{"compound": "monoclinic Na2CN2", "space_group": "No. 12", "method": "DFT-r2SCAN", "me* along b [m₀]": 0.59, "conduction-band effective mass at 7° from the a axis [m₀]": 0.63, "conduction-band effective mass at 7° from the normal to the (001) plane [m₀]": 0.94}
{"compound": "Y6Ru5Cu", "space_group": "Cmmm", "method": "DFT-r2SCAN", "average Bader charge of Y [e]": 1.50, "average Bader charge of Ru [e]": -1.60, "average Bader charge of Cu [e]": -1.01}
{"compound": "orthorhombic LaSc4Se6", "space_group": "No. 63", "method": "DFT-r2SCAN", "average Bader volume of La [Å³]": 21.4, "average Bader volume of Sc [Å³]": 11.4, "average Bader volume of Se [Å³]": 30.5}
{"compound": "LiHgNpCl6", "space_group": "P312", "method": "DFT-HSE06", "calculated energy band gap [eV]": 1.8}
{"compound": "tetragonal ScInAl2", "space_group": "No. 123", "method": "DFT-r2SCAN", "nearest-neighbour In–Al distance [Å]": 2.98, "nearest-neighbour Sc–Al distance [Å]": 2.98}
{"compound": "La3RuTe2", "space_group": "I4/mmm", "method": "r²SCAN+rVV10", "nearest-neighbour La–Ru distance [Å]": 2.60, "nearest-neighbour La–Te distance [Å]": 3.26}
{"compound": "cubic RaPb3Br8", "space_group": "No. 221", "method": "r²SCAN+rVV10", "formation enthalpy [eV atom⁻¹]": -1.4}
{"compound": "Sr2TcO3N", "space_group": "Cmcm", "method": "DFT-r2SCAN", "calculated direct band gap [eV]": 0.23}